CoMn2VO6 in P1, on the lattice of CoMn2NbO6 by optB86b-vdW → density of states within about 0.2 eV of the Fermi level 0.442 states/eV per atom, spin polarisation near the Fermi level -92.72 %, largest spin moment on one atom 3.651 μB
Sr2Pd4ZnGe3 in P-4m2, on the lattice of Sr2Pd4ZnSi3 by DFT-r2SCAN → bulk modulus 115 GPa
trigonal Ga$_{2}$Li$_{2}$YCa in #164 by PET-OMat-S (machine-learned potential) → elastic constant C44 15.26 GPa, Poisson's ratio (Hill average) 0.251, longitudinal speed of sound in a polycrystal 4.146 km/s, transverse speed of sound in a polycrystal 2.390 km/s, elastic Debye temperature 279.1 K
monoclinic Hg$_{3}$S$_{2}$Te in #9, ordered variant in P1 by mBEEF (remark: doubtful: it includes the strain energy of another functional's geometry) → formation energy -0.2 eV per atom
trigonal Hg$_{2}$CdMgSe$_{4}$ in #156 by optB88-vdW (remark: doubtful: it includes the strain energy of another functional's geometry) → formation energy -0.6 eV per atom
orthorhombic TlNa$_{2}$Br$_{3}$ in #71 by mBEEF → formation energy -1.5 eV per atom
ScPt2Cd in P4/mmm, on the lattice of ScPt2Zn by DFT-PBEsol → density of states within about 0.2 eV of the Fermi level 0.265 states/eV per atom, mean Fermi velocity 7.608 10⁵ m/s, shear modulus (Hill average) 54.00 GPa, Young's modulus (Hill average) 150.6 GPa, elastic constant C11 267.3 GPa, elastic constant C12 257.8 GPa
trigonal ZrCr$_{4}$Se$_{8}$ in #164, ferromagnetic by r²SCAN-L → density of states within about 0.4 eV of the Fermi level 0.345 states/eV per atom, spin polarisation near the Fermi level 57.13 %, largest spin moment on one atom 2.883 μB
rhombohedral Al$_{2}$V$_{5}$C$_{3}$ in #166 by DFT-PBEsol → elastic constant C33 359.5 GPa, elastic constant C44 166.2 GPa, Poisson's ratio (Hill average) 0.195, longitudinal speed of sound in a polycrystal 8.823 km/s, transverse speed of sound in a polycrystal 5.432 km/s, elastic Debye temperature 799.9 K
Mn2Fe3Co2Pt in C2/m, +3.6% uniaxial strain along [001] by DFT-PBEsol → density of states within about 0.2 eV of the Fermi level 0.671 states/eV per atom, spin polarisation near the Fermi level 20.55 %, largest spin moment on one atom 2.987 μB, energy relative to the unstrained cell 6.929 meV/atom, uniaxial stress, positive in tension 5.132 GPa
trigonal dicopper tin trisulfide (Cu$_{2}$SnS$_{3}$) in #164 by DFT (LDA) → density of states within about 0.2 eV of the Fermi level 0.539 states/eV per atom
KLuFeCl6 in P312 by DFT-r2SCAN → formation energy -2.0 eV per atom
GaAl6NAs6 in Cm, +1.2% uniaxial strain along [100] by DFT-r2SCAN → longest distance from N to its first shell of neighbours 2.176 Å, mean transverse strain -0.365 %
orthorhombic Cu$_{3}$AgSr$_{4}$ in #25, +0.5% axial strain in the [100] direction by vdW-DF → calculated band gap 0.0 eV
triclinic GaAl$_{2}$Zn$_{3}$Au$_{3}$Hf$_{3}$ in #2 by DFT-r2SCAN → formation energy -0.4 eV per atom
tetragonal In$_{2}$Sc$_{6}$ON in #123 by BLYP → density of states within about 0.2 eV of the Fermi level 0.614 states/eV per atom